Calculated properties

- molybdenum nickel boride MoNiB2 (P21/m), (010) surface plane, film 12.1 angstroms in thickness: DFT (LDA) (remark: doubtful: it includes the strain energy of another functional's geometry) E_surf 3.74 J/m^2
- Mn-Co-Ga compound MnCo5Ga6 (Immm), (001) surface plane, film 18.0 angstroms in thickness: DFT (r2SCAN) mean nearest-neighbour (NN) spacing 2.455 angstrom, film thickness (nucleus to nucleus) 16.64 angstrom, shortest interatomic distance 2.426 angstrom
- Y2MnSe4 (Fd-3m), neutral Se vacancy, 28-atom cell: DFT-PBEsol (remark: doubtful: the moment doesn't fit the electron count, so bands are partly filled on this k-mesh) net spin magnetic moment per cell 18.11 μ_B, maximum local spin moment 4.210 μ_B
- W-Pt-Ni compound WPt3Ni (C2/c), (001) surface plane, film 8.8 angstroms in thickness: WC electron work function 5.27 eV
- rubidium cobalt oxide RbCo3O6 (C2/m): DFT (r2SCAN) incompressibility 74 GPa
- ordered Mg0.25Zn0.75S0.5Se0.5 (P3m1), gallium incorporated on the zinc sublattice (site 4 of 6), on 1 of 18 sublattice sites: hybrid DFT (HSE06) (remark: doubtful: it includes the strain energy of another functional's geometry) substitution energy 1.93 eV
- Ba4GeP (P4/mmm), neutral P vacancy, 24-atom cell, from the pure elements: hybrid DFT (HSE06) (remark: doubtful: it includes the strain energy of another functional's geometry) defect formation enthalpy ΔHf 3.40 eV
- chalcopyrite silver indium telluride, gadolinium incorporated on the silver sublattice, on 1 of 8 sublattice sites: hybrid DFT (HSE06) net spin magnetic moment per cell 7 μ_B, maximum local spin moment 6.925 μ_B
- Sr-Pd-In compound SrPdIn (P-62m), (10-10) surface plane, film 6.5 angstroms in thickness: GAM (remark: doubtful) DOS within ~0.2 eV of EF 0.457 states/eV per atom
- In2AlAs3 (P63mc), Sn substituting for In (site 1 of 2), 1 in 16: DFT (r2SCAN) (remark: doubtful) substitution energy 1.21 eV
- platinum silicide Pt3Si (Pnma), arsenic incorporated on the silicon sublattice, on 1 of 8 sublattice sites: DFT (r2SCAN) DOS within ~0.4 eV of EF 0.317 states/eV per atom
- wurtzite-derived Mg2PN3, rhenium incorporated on the magnesium sublattice, on 1 of 16 sublattice sites: hybrid DFT (HSE06) lattice parameter a 9.734 angstrom, lattice parameter b 5.680 angstrom, c-axis lattice parameter 4.679 angstrom, average nearest-neighbor distance at the 4-coordinate dopant site 2.180 angstrom, relative change in mean atomic volume 0.320 %
- strontium mercury germanide Sr2HgGe (Fm-3m), (110) surface plane, film 10.9 angstroms in thickness: DFT-PBEsol electron work function 2.85 eV
- ordered In0.375Ga0.125Al0.5N (P3m1), neutral aluminum vacancy defect (site 2 of 4), 48 atoms per supercell: DFT (r2SCAN) (remark: doubtful: the moment doesn't fit the electron count, so bands are partly filled on this k-mesh) net spin magnetic moment per cell 2.87 μ_B, maximum local spin moment 0.611 μ_B
- pseudobrookite-type aluminium titanate, boron incorporated on the aluminum sublattice, on 1 of 12 sublattice sites: r2SCAN+rVV10 substitution energy 3.30 eV
- L10 NiPt, chromium incorporated on the platinum sublattice, on 1 of 16 sublattice sites: DFT-PBEsol (remark: doubtful) DOS within ~0.4 eV of EF 1.509 states/eV per atom, spin polarisation of the electronic states near the Fermi level -30.38 %, net spin magnetic moment per cell 10.21 μ_B, maximum local spin moment 2.015 μ_B
- Ag-In-Sn compound Ag3In7Sn2 (P3m1), neutral interstitial hydrogen, 36 atoms per supercell: N12 DOS within ~0.4 eV of EF 0.388 states/eV per atom
- NH4At(110) surface (P-43m), film 12.3 angstroms in thickness: DFT-PBEsol E_surf 0.15 J/m^2
- WVO4 (Pmn21): hybrid DFT (HSE06) (remark: doubtful: the k-mesh, or the interpolation on it, may be too coarse) total magnetic moment per atom 0.35 μ_B/atom
- potassium sodium scandium fluoride K2NaScF6, (100) surface slab, roughly 12 Å in thickness, outermost F sites occupied by Br: DFT (LDA) electron affinity χ 3.96 eV
- mercury zinc selenide HgZn2Se3 (Cc), (010) surface plane, film 18.5 angstroms in thickness: hybrid DFT (HSE06) mean nearest-neighbour (NN) spacing 2.477 angstrom, film thickness (nucleus to nucleus) 16.86 angstrom, shortest interatomic distance 2.393 angstrom
- TiPt2CuAl2 (P2/m): DFT-PBEsol DOS within ~0.4 eV of EF 0.445 states/eV per atom
- Mg3Rh3In (R-3m), neutral In-on-Mg antisite, 28-atom cell, from the pure elements: hybrid DFT (HSE06) (remark: doubtful: it includes the strain energy of another functional's geometry) defect formation enthalpy ΔHf -0.33 eV
- ordered Hg0.5Zn0.5S0.75Se0.25(010) surface (Cm), film 10.0 angstroms in thickness: hybrid DFT (HSE06) VBM depth below vacuum 6.33 eV
- In6N4PAs (P3m1), neutral indium vacancy defect (site 3 of 6), 36-site supercell, all Δμ = 0 relative to the elemental phases: MS1 (remark: doubtful: it includes the strain energy of another functional's geometry) defect formation enthalpy ΔHf 0.19 eV
- MgBiO3 (R-3), neutral H interstitial, 70-atom cell, from the pure elements: DFT-PBEsol defect formation enthalpy ΔHf -1.04 eV
- Co4CuGa5 (P4/mmm), (110) surface, 6.0 Å film: DFT (r2SCAN) (remark: doubtful) DOS within ~0.2 eV of EF 0.478 states/eV per atom, spin polarisation of the electronic states near the Fermi level -5.42 %, maximum local spin moment 1.494 μ_B
- Hf3Zr3Ti2N8 (Cm), neutral Zr vacancy (site 2 of 3), 48-atom cell: DFT-PBEsol DOS within ~0.4 eV of EF 0.322 states/eV per atom
- indium aluminum phosphide InAl5P6 (C222), neutral phosphorus vacancy defect (next to 4 Al), 24 atoms per supercell: revTPSS calculated largest eigenvalue gap in the neighborhood of the Fermi level 0.714 eV, calculated ε(lowest unoccupied) − ε(highest occupied) 0.000 eV
- yttrium cobalt oxide YCo3O6 (C2/m), cadmium incorporated on the cobalt sublattice (site 1 of 2), on 1 of 9 sublattice sites: DFT-PBEsol net spin magnetic moment per cell 1 μ_B, maximum local spin moment 0.108 μ_B
- TlSe-type In0.5Ga0.5Te(100) surface, film 4.1 angstroms in thickness: hybrid DFT (HSE06) (remark: doubtful: it includes the strain energy of another functional's geometry) E_surf 0.19 J/m^2
- MgSc2Al9 (P4/mmm), W substituting for Sc, 1 in 8: DFT-PBEsol DOS within ~0.4 eV of EF 0.410 states/eV per atom